Calculations on Ca₂AuGe [Fm3̄m, No. 225] with r²SCAN yield a heat of formation of -0.7 eV atom⁻¹.